{"formula": "amorphous InGaZnO4", "case": "Ga atom (bonded to 4 O at 1.79 to 1.88 Å), defect-free, quenched sample 1", "xc": "LAK on r2SCAN geometries", "remark": "such values missed their lab check; a learned potential made the glass; the sign means little, as η is near 1", "quadrupole coupling C_Q of ⁷¹Ga [MHz]": -21.4}